Simulation summary

According to DFT-r2SCAN, LiMn<sub>3</sub>S<sub>6</sub> (space group C2/m, No. 12) has a ΔH<sub>f</sub> of -0.92 eV per atom.